Simulation summary

Task: estimate the PET-OMat-S (machine-learned potential) result for trigonal MgCd<sub>2</sub>SnS<sub>4</sub> (space group P3m1) (remark: without LO-TO splitting).
Answer: maximum zone-center phonon frequency (no LO-TO splitting) 328 cm⁻¹

Task: estimate the PET-OMAD-S+D3(BJ) (machine-learned potential) result for trigonal BaLi<sub>2</sub>S<sub>2</sub> (space group P-3m1).
Answer: V/N 21.0 Å³ per atom

Q: What does PBEsol give for tetragonal Hf<sub>3</sub>ZrO<sub>8</sub> (space group I-42m) (-2% uniaxial strain along [001])?
A: The electron effective mass m* is 0.75 m₀.

Q: What does B3LYP give for triclinic GaInSiGeO<sub>7</sub> (space group P1)?
A: The calculated bandgap is 4.57 eV.